* CdRh2O4 (Fd-3m), carriers: electrons, per-atom: 0.1: r2SCAN r2SCAN superconducting T$_c$ for n-type doping of 0.1 electrons/atom 0.6 K, anisotropic T$_c$ at a doping of 0.1 electrons per atom (r2SCAN) 0.6 K, r2SCAN electron-phonon coupling constant λ at a doping of 0.1 electrons per atom 0.39, Allen-Dynes logarithmic average frequency ω$_{ln}$ for n-type doping of 0.1 carriers per atom, calculated with r2SCAN 20.7 meV
* monoclinic NaLiZn$_3$O$_4$ (Cm, monoclinic): r2SCAN shear modulus 41 GPa, Young's modulus E 107 GPa